DFT results

rhombohedral HfSi<sub>5</sub>C<sub>6</sub> [R3, #146], -3% biaxial strain in the (0001) plane; GFN1-xTB (tight binding); strain energy: 27.05 meV atom⁻¹; ⟨σ<sub>∥</sub>⟩ (tension positive): -12.35 GPa